Crystal  Space group  Case  Functional  Remark  Result  expt.
calcium ferrite-type CaAl2O4  -  -  r2SCAN  -  heat of formation -3.29 eV/atom  CaAl2O4 (amorphous): formation enthalpy -545 kcal/mol (298 K, glass)
RbK2CO3F  C2  -  r2SCAN  -  heat of formation -2.15 eV/atom  -
(001)-oriented Ni5Fe surface  C2/m  -  r2SCAN  -  surface energy per unit area 2.47 J m⁻²  -
MgCuP2O7  P-1  -  r2SCAN+U  -  bulk modulus B 124 GPa  -
CsK(OH)2  P21  -  r2SCAN+rVV10  -  volume 15.8 Å3/atom  -
V3Sr2O9  Cc  -  HSE06  -  calculated band gap 3.22 eV  -
(111)-oriented dirubidium tetrathiomolybdate surface  Pnma  -  r2SCAN+rVV10  -  surface energy per unit area 0.27 J m⁻²  -
Heusler AlHfPd2  -  -  r2SCAN, harmonic  -  min. optical phonon freq. at Γ (DFT-r2SCAN, neg. if imag.) 74 1/cm; r2SCAN maximum zone-center phonon frequency without the nonanalytic correction 238 1/cm; r2SCAN frequency of the softest cell-doubling mode (imaginary shown as negative) 36 1/cm; frequency of the leading phonon instability in r²SCAN (negative, 0 if no mode is unstable) 0 1/cm; r²SCAN maximum phonon frequency ω_max 266 1/cm; ⟨ωph⟩ (r2SCAN) 134 1/cm  -
RbN2  Immm  -  r2SCAN  -  heat of formation -0.20 eV/atom  -
Ho2NiSi  Amm2  double counting: fixed, bands: r2scan, kelvin: 600  r2SCAN+DMFT at 600 K with a fixed double counting, paramagnetic  4f levels left out; 4f moments left out  DMFT spectral gap in the paramagnetic state 0.0 eV; DMFT mass renormalization 1.05; largest screened local moment along one axis from paramagnetic DMFT 0.04 Bohr magnetons; largest equal-time local moment along one axis in DMFT 0.99 Bohr magnetons  -
CuBi2KS4  Cmc21  -  the RPA on formation and cohesion (on r2SCAN's orbitals)  -  ΔEf^RPA -0.64 eV/atom  -
Fe2NaGeN  Cmcm  -  r2SCAN  -  magnetic moment per atom 0.00 Bohr magnetons per atom  -
ZnCu2SiTe2Se2  P1  -  r2SCAN+rVV10  -  volume 23.4 Å3/atom  -
Sr2CuNiN2  Pmmm  -  r2SCAN  -  ρ 5.32 g cm⁻³; energy above the convex hull of competing phases 27 meV atom⁻¹; E_coh 4.20 eV/atom; density of states at the Fermi level 0.26 per eV per atom  -
CuBa2TeO6  I4/mmm  -  r2SCANh  -  maximum atomic magnetic moment μ_max 0.74 Bohr magnetons; magnetization 0.00 T; energy of the lowest non-ferromagnetic order relative to the ferromagnetic state -22 meV per magnetic atom  -
BiInO3  Pna21  -  r2SCAN  -  bulk modulus B 105 GPa  -
(101)-oriented Al5Ti2Sc surface  I4/mmm  -  r2SCAN  -  E_vac − EF 4.17 eV  -
NiH6C4O6  P21/c  -  r2SCAN+rVV10  -  heat of formation -0.85 eV/atom  -
VCaNaO4  Cmcm  -  r2SCAN  -  shear modulus of elasticity 38 GPa; modulus of elasticity in tension 98 GPa  -
CaBa2B6O12  R-3  -  r2SCAN  -  ρ 3.63 g cm⁻³; energy above the convex hull of competing phases -4 meV atom⁻¹; E_coh 6.60 eV/atom  -
Cd4Se3S  Pmn21  -  r2SCAN  -  bulk modulus B 53 GPa  -
Hf2Co  I4/mcm  -  r2SCAN  -  bulk modulus B 131 GPa  -
ZrMg4N4  P-1  -  r2SCAN  -  heat of formation -1.11 eV/atom  -
Al5CoMn  Cmcm  -  r2SCAN  -  energy gain ΔE of the spin-spiral (SS) state vs. the lowest collinear state 0.0 meV per magnetic atom; spin rotation per unit length along the spiral propagation direction 0 ° per nm; angle away from parallel or antiparallel alignment for the spiral's nearest rotating spins 0.00 °  -